Calculated properties

Compound  Space group  System  Functional  Electronic density of states at the Fermi energy, N(E_F) [states/(eV atom)]
cubic RhAl  Pm-3m  unsupported 0.84-nm-thick nanosheet with (110) faces, made, 4 monolayers  PBEsol on rescaled r²SCAN geometries  0.425
PtAl  P213  free-standing 2.19 nm thick (100) film, 18 atomic layers, both faces Al/Pt-terminated and cut 0.92 Å above the next Al/Pt layer  DFT (r2SCAN)  0.138